DFT results

## Hf2Ni2Sn (space group #136)
r²SCAN results
modulus of rigidity: 77 GPa
Young's modulus E: 199 GPa